Mg2PdAu6 in C2/m, (010) surface, 5.9 Å film; vdW-DF3-opt1 (remark: doubtful: it includes the strain energy of another functional's geometry); surface energy 1.4 J/m²
ordered Ge₀.₂Si₀.₈ in #88, As_{Ge} center, substituted fraction x = 1/8; hybrid DFT (HSE06); calculated gap between filled and empty levels 0.000 eV
Mg₅PdZn₂ in #69; hybrid DFT (HSE06); density of states within about 0.4 eV of the Fermi level 0.264 states/eV per atom
MnCo₂Al, film, in (110) orientation,, around 10 Å in thickness; DFT-PBEsol; lattice constant a 3.977 Å; lattice constant b 5.625 Å; mean distance to the nearest neighbour 2.400 Å; height between the outermost atoms 8.137 Å
Ga₆N₃P₂As in #21, Hg_{Ga} center (site 2 of 2), 8.33% Hg doping; MVS; net spin moment of the cell 0.926 μB; largest spin moment on one atom 0.123 μB
(101)-oriented Ru₃ZnSi₂ surface in #123, thickness t = 11.1 Å; DFT (r2SCAN) (remark: doubtful); density of states within about 0.2 eV of the Fermi level 0.597 states/eV per atom
W2Mo3 in I4/mmm, (110) surface, 8.9 Å film; PET-OMat-S (machine-learned potential); surface energy 3.0 J/m²
BaAgGaGe₂ in #119; DFT (LDA); volume 22 Å³ per atom
(112̄0)-oriented Cu₆InSn surface in #187, thickness t = 5.4 Å; HISS; density of states within about 0.2 eV of the Fermi level 0.251 states/eV per atom
Rb₂KNaPb₄Sb₄ in #8; DFT-PBEsol; density 5.769 g/cm³; mean distance to the nearest neighbour 3.129 Å; lattice constant a 26.31 Å; lattice constant b 4.540 Å; lattice constant c 7.812 Å; β of the conventional cell 107.1 °
(112̄0)-oriented Ba₂MgAu₆Si surface in #166, thickness t = 10.1 Å; r2SCAN+SOC (remark: doubtful: it includes the strain energy of another functional's geometry); surface energy 0.7 J/m²
TbAl₂Ge₂ in #164; HISS (remark: doubtful: the run may have ended in a false, metastable or unconverged electronic or spin state); density of states within about 0.2 eV of the Fermi level 0.792 states/eV per atom; spin polarisation near the Fermi level -80.91 %
BeCd₃Te₄ in #121; MACE-MPA-0 (machine-learned potential); energy of formation -0.4 eV per atom
Y3Ir2RhZn3 in P-62m; optPBE-vdW; energy of formation -0.8 eV per atom
(101)-oriented Y₅PtZn₄ surface in #123, thickness t = 10.4 Å; HSEsol; work function 3.4 eV
MgAg3 in P63/mmc; r2SCAN+SOC; calculated band gap 0.0 eV
ordered Sb₂S₀.₅Te₂.₅ in #8, 2D sheet, 1-layer-thick film; r2SCAN+D3(BJ); energy of formation -0.1 eV per atom
KNaLaNbO₅ in #129, Hf_{Nb} center, substituted fraction x = 1/4; DFT-PBEsol; net spin moment of the cell 1 μB; largest spin moment on one atom 0.095 μB
Zr3TiFe4H4 in Fmm2; SOGGA11; density of states within about 0.4 eV of the Fermi level 0.651 states/eV per atom; spin polarisation near the Fermi level 12.29 %; largest spin moment on one atom 1.115 μB; energy of mixing from TiFeH and ZrFeH in the Pmma structure 15.52 meV/atom
Hf8Al in I4/mmm, (101) surface, 7.8 Å film; DFT (r2SCAN); mean distance to the nearest neighbour 2.932 Å; distance between the film's outermost nuclei 6.147 Å; shortest distance between two atoms 2.914 Å
Cd₂Zn₃S₂Se₃ in #160; DFT-PBEsol; hole mass (harmonic mean over directions) 0.295 m_e; shear modulus (Hill average) 23.05 GPa; Young's modulus (Hill average) 61.56 GPa; elastic constant C11 96.52 GPa; elastic constant C12 44.69 GPa
LaRhGa in #129, neutral Hᵢ center, 24-atom supercell; DFT (r2SCAN); density of states within about 0.4 eV of the Fermi level 0.632 states/eV per atom
LaY₃S₆ in #11; DFT (LDA) (remark: doubtful: it includes the strain energy of another functional's geometry); energy of formation -2.3 eV per atom
Ti₅CuAl₄ in #123; DFT (r2SCAN); density of states within about 0.2 eV of the Fermi level 0.808 states/eV per atom; shear modulus (Hill average) 72.11 GPa; Young's modulus (Hill average) 181.2 GPa; elastic constant C11 201.6 GPa; elastic constant C12 73.23 GPa; elastic constant C13 95.63 GPa